| Compound | Symmetry | Functional | Calculated band gap E$_{g}$ [eV] | observed |
|---|---|---|---|---|
| BiCs$_{3}$O$_{3}$ | P2$_{1}$3 | an optimally tuned hybrid with spin-orbit coupling | 5.0 | - |
| Ba2Al3O6 | I-43m | DD-r²SCANH with spin-orbit coupling | 0.6 | - |
| barium hydride | Fm$\bar{3}$m | QSGW | 4.4 | - |
| magnesium telluride | P4$_{2}$/mnm | r2SCAN meta-GGA | 3.1 | MgTe (phase not stated): band gap = 3.6 eV |
| rubidium bromide | Cmcm | HSE06 hybrid DFT | 5.4 | RbBr (rock salt, Fm-3m): band gap = 7.2 eV (mostly low-temperature values) |
| SnCaF$_{6}$ | Fm$\bar{3}$m | r2SCAN meta-GGA | 6.7 | - |
| ULa$_{7}$Tl$_{16}$Cl$_{40}$ | Cm | HSE06 hybrid DFT | 2.6 | - |
| Pd$_{2}$CsAs$_{2}$ | C2/m | r2SCAN meta-GGA | 0.0 | - |